Calculations on a neutral Co vacancy (VCo) in rhombohedral CoCu2Al4 (space group No. 166) (28-atom cell) with r2SCAN yield a D(E) averaged from about 0.4 eV below to about 0.4 eV above E_F of 0.376 states/eV per atom, a DOS spin polarization near E_F of -22.62 %, a total spin moment m_s of the cell of 3.321 μB and a largest single-site spin moment (m_max) of 1.172 μB.

Calculations on RuCo4Ni (space group Amm2) with r2SCAN (remark: doubtful) yield a ΔH_f of 0.08 eV per atom.

With LDA, we obtain for monoclinic Sc2Mo2Cr7Co (space group No. 6) (far pair) (remark: doubtful: it includes the strain energy of another functional's geometry) a pair binding energy (negative = bound) of -0.143 eV.

Calculations on a (110)-cut slab of TiMnRhGe (about 13 Å thick) with PBEsol yield a vacuum work function of 4.47 eV.

Calculations on Pb substituting for In (5-fold site) in Ba2Au4In3Sb (space group C222) (1 in 9) with PBEsol yield a D(E) averaged from about 0.4 eV below to about 0.4 eV above E_F of 0.523 states/eV per atom.

Calculations on a neutral Sb vacancy (VSb) (site 4 of 4) in trigonal InGa3Sb4 (space group No. 156) (32-atom cell, from the pure elements) with HSE06 (remark: doubtful: it includes the strain energy of another functional's geometry) yield a ΔE_f of 2.17 eV.

With PET-OMAD-S (machine-learned potential), we obtain for monoclinic Cu2HgSiTe3S (space group No. 8) a modulus of rigidity (Hill average) of 22.16 GPa, a VRH Young's modulus of 58.90 GPa, a Γ-point frequency of the computational cell's topmost phonon branch of 436.0 cm⁻¹, an excess enthalpy over a mechanical mixture of I-42m Cu2HgSiTe4 and I-42m Cu2HgSiS4 of 16.33 meV per atom, a Poisson's ratio (Hill) of 0.329 and an aggregate compressional wave velocity V_P of 3.690 km/s.

With PBEsol, we obtain for the (11-20) surface of Fe2Si (space group P-3m1) (3.9 Å film) a magnetic moment of 1.26 μB per atom.